Computed values

1. Li2SeO (P6_3mc, No. 186), with the lattice vectors of Li2SO: LDA mean distance to the closest neighbouring atom 2.061 Å, average distance from the Se site to its first coordination shell 1.921 Å
2. Fe2SnSi (P-6m2, No. 187), with the lattice vectors of Fe2SnGe: GGA-PBEsol mean distance to the closest neighbouring atom 2.499 Å, average Si-site bond length (6 nearest neighbors) 2.496 Å
3. Ru2Si (Pnma, No. 62), ε_biax = +2% in the (100) plane, all other strains zero: r²SCAN mean distance to the closest neighbouring atom 2.480 Å, min. Ru–1NN distance 2.479 Å, distance from Ru to its farthest first-shell neighbor 2.934 Å
4. InAgO (Cmme), on the lattice of InAuO: GGA-PBE mean distance to the closest neighbouring atom 2.180 Å, average Ag-site bond length (2 nearest neighbors) 2.089 Å